Simulation summary

Formula; System; Theory; Remark; a_iso(²⁷Al) [MHz]; Axial hyperfine coupling constant b of ²⁷Al with A∥ = a + 2b [MHz]
wurtzite AlN; Al self-interstitial, charge 0, spin 1/2, about Cs symmetry, nucleus: Al with 3 N at 1.85 to 2.00 Å and 6 Al at 2.30 to 2.57 Å, part of the defect, 2.3 Å from the atom with the most spin; HSE06; the isotropic part lacks core polarization; -33.0; 21.7
α-Al2O3; complex formed by an O vacancy and a C atom occupying an O lattice site, charge +1, spin 1/2, about C1 symmetry, nucleus: Al with 4 O at 1.77 to 2.03 Å and 1 C at 1.87 Å, 1.87 Å from the atom with the most spin; r2SCAN on HSE06 geometries; the isotropic part lacks core polarization; -36.6; 2.67